Simulation summary

monoclinic CoNiGeSi (P2_1/m, No. 11)
functional: PBE
cell volume per atom: 12.7 Å³ per atom